Computed values

Task: estimate the r2SCAN+rVV10 with HSE06 band edges result for BaSiO3(001) on top of CaMg2Bi2(01-11), fit 3.
Answer: VBO (BaSiO3 − CaMg2Bi2) -3.69 eV and CBO (BaSiO3 − CaMg2Bi2) 2.20 eV

Q: What does r2SCAN+rVV10 with HSE06 band edges give for P63/mmc Re(10-10) on Pnma BeAl2O4(100) (remark: this method failed a lab check: a barrier's change between two metals on one substrate)?
A: The n-type Schottky barrier height is 4.71 eV and the p-type Schottky barrier height is 3.70 eV.

Task: estimate the r2SCAN+rVV10 result for Ga4La3 in Immm, #71.
Answer: formation energy -0.7 eV/atom

Q: What does r2SCAN+rVV10 with HSE06 band edges give for HfSeS on Mo0.5W0.5S2?
A: The CBO (HfSeS − Mo0.5W0.5S2) is -0.700 eV.

Task: estimate the r2SCAN+rVV10 result for cubic HfO2(110) covered by TiN(100), fit 2 (remark: this method failed a lab check: work of separation).
Answer: ideal work of separation (W_sep) 1.57 J m-2

Q: What does r²SCAN give for Mg3Hf on amorphous ZrO2 (remark: a learned potential made the glass)?
A: The metal work function after separation from the dielectric is 3.46 eV.

Q: What does HSE06 with r2SCAN's spin-orbit shift give for a bilayer with W0.75Mo0.25S2 on top of PtS2?
A: The calculated band gap of PtS2 is 2.62 eV and the calculated band gap of W0.75Mo0.25S2 is 2.05 eV.

Task: estimate the r2SCAN+rVV10 result for Gd2O3(110) covered by BaSiN2(010).
Answer: ideal work of separation (W_sep) 0.861 J m-2, shortest interatomic distance across the interface 2.56 Å and interface dipole (ID) -1.13 eV

Task: estimate the r2SCAN+rVV10 with HSE06 band edges result for GaAs(110) on top of LaCuO2(01-12), fit 2.
Answer: VBO (GaAs − LaCuO2) 1.21 eV and CBO (GaAs − LaCuO2) -1.30 eV

Task: estimate the r2SCAN+rVV10 with HSE06 band edges result for Pa-3 PtP2(110) on F-43m BeS(110).
Answer: VBO (PtP2 − BeS) 1.38 eV and CBO (PtP2 − BeS) -0.943 eV

As measured, Cu on Al2O3 (amorphous) has a Schottky barrier for electrons of 3.6 eV (ALD film on (100) Si, not crystallized, internal photoemission).
Q: What does r2SCAN+rVV10 with HSE06 band edges give for the Cu(001)–Al2O3(01−12) (corundum type) interface?
A: The n-type Schottky barrier height is 4.06 eV.

Task: estimate the r2SCAN+rVV10 result for trigonal SiO2(10-10) covered by AcBr3(10-10), fit 3.
Answer: shortest interatomic distance across the interface 2.20 Å